DFT results

## trigonal Sc₂In₃AlN₆ [P3m1, trigonal]
r2SCAN results
shear modulus (VRH average): 124.3 GPa
E_Hill: 310.3 GPa
elastic stiffness c11: 388.7 GPa
elastic stiffness c12: 132.0 GPa
elastic stiffness c13: 96.89 GPa

## tetragonal CS₂ [P4₂/mnm, tetragonal]
rVV10 results
shear modulus (VRH average): 1.86 GPa
E_Hill: 5.17 GPa
elastic stiffness c11: 7.91 GPa
elastic stiffness c12: 7.34 GPa
elastic stiffness c13: 6.75 GPa

## C15 LaNi2 [Fd-3m]
MACE-MPA-0 (machine-learned potential) results
shear modulus (VRH average): 28.63 GPa
E_Hill: 78.47 GPa
elastic stiffness c11: 129.4 GPa
elastic stiffness c12: 86.86 GPa
elastic stiffness c44: 34.95 GPa
polycrystalline Poisson's ratio ν (Hill average): 0.370

## CdHgZn2S4 [I-42m]
MACE-MPA-0 (machine-learned potential) results
shear modulus (VRH average): 22.82 GPa
E_Hill: 60.60 GPa
elastic stiffness c11: 74.35 GPa
elastic stiffness c12: 48.90 GPa
elastic stiffness c13: 50.43 GPa
elastic stiffness c33: 80.97 GPa

## rhombohedral Ag₆Cu [R3̄, rhombohedral]
EAM (force field) results
shear modulus (VRH average): 33.77 GPa
E_Hill: 92.15 GPa
elastic stiffness c11: 171.5 GPa
elastic stiffness c12: 90.49 GPa
elastic stiffness c13: 78.46 GPa
elastic stiffness c33: 182.1 GPa

## rhombohedral LiOH [R3m, rhombohedral]
BLYP results
shear modulus (VRH average): 25.55 GPa
E_Hill: 64.32 GPa
elastic stiffness c11: 88.41 GPa
elastic stiffness c12: 31.53 GPa
elastic stiffness c13: 15.78 GPa

## monoclinic MnGeBr₄ [C2/m, monoclinic], with the lattice vectors of MnGeCl₄
r²SCAN+rVV10 results
shear modulus (VRH average): 20.38 GPa
E_Hill: 54.34 GPa
largest single-site spin moment (m_max): 4.540 μ_B
polycrystalline Poisson's ratio ν (Hill average): 0.333

## monoclinic Li₅BiO₅ [C2/m, monoclinic]
MACE-MPA-0 (machine-learned potential) results
shear modulus (VRH average): 50.81 GPa
E_Hill: 126.0 GPa
polycrystalline Poisson's ratio ν (Hill average): 0.240
aggregate compressional wave velocity V_P: 5.814 km s⁻¹
transverse elastic wave velocity in the polycrystal: 3.399 km s⁻¹
Θ_D (elastic): 502.9 K